When a free-standing (110) slab of polar orthorhombic (Pca21) HfO$_{2}$ with 8 cation layers (P ∥ c, 2 H$_{2}$O(ads) per face, 36 Å² cell) is calculated with r2SCAN+rVV10 (remark: not checked against measurements; sensitive to the arrangement of H; the k-mesh can miss a band edge), the electron affinity (EA) based on the bulk conduction band edge, averaged over the top and bottom surfaces is 1.76 eV.
We ran RPBE on rescaled rev-vdW-DF2 geometries on substitutional Al on one Si site 0.4 Å below the Si-terminated NbSi$_{2}$(10$\bar{1}$2) surface (remark: the same calculation in rev-vdW-DF2 missed its lab check on pure metals) and found that its energy to replace one silicon atom with aluminum using the elemental solids as reservoirs is 0.37 eV and its impurity segregation energy, E(this site) − E(same site type 4.1 Å deep) is 0.02 eV.
We ran HSE06+D3(BJ)//r2SCAN+rVV10 on Au6 cluster adsorbed on clean alpha-Al$_{2}$O$_{3}$(0001) (without surface reaction) (remark: the same calculation in r2SCAN+rVV10 missed its lab check; the flat form isn't level) and found that its energy of the heaped or upright form less the flat-lying form is 0.66 eV.
We ran rev-vdW-DF2//r2SCAN+rVV10 on the reaction N-H* + AlMe3 → N-AlMe2* + CH4 (first ligand exchange) on Si(100)-(2×1), with one NH2 and one H on each dimer, and every NH2 on the same side of the row (1.18 nm² cell) (remark: not checked against measurements) and found that its reactant adsorption energy (negative if bound) is -1.28 eV, its E(separated products) − E(separated reactants) is -1.23 eV, its energy of reaction ΔE$_{r}$ at the most favourable site studied (reactants and products both separated) is -2.03 eV, its energy of the adsorbed products relative to the separated reactants, prior to desorption is -1.41 eV and its ΔE for desorption of the volatile product is 0.18 eV.